Computed values

## antipolar Pbca phase of HfO$_{2}$ with Y substituted on 6.25% of the cation sites and 1.56% of the O sites vacant for charge compensation, clamped to the polar phase's (001) plane at -2% biaxial strain, in its own lowest orientation, one quasi-random Hf30Y2O63 cell
DFT-PBEsol results
remark: not checked against measurements
relative energy with respect to the ferroelectric Pca2_1 film: -37.3 meV per formula unit

## La-doped orthorhombic Pbcn HfO$_{2}$ with 6.25% of cation sites doped and charge-compensating O vacancies on 1.56% of O sites, clamped to the polar phase's (001) plane at -3% biaxial strain, in its own lowest orientation, one quasi-random Hf30La2O63 cell
DFT-PBEsol results
remark: not checked against measurements
relative energy with respect to the ferroelectric Pca2_1 film: 15.7 meV per formula unit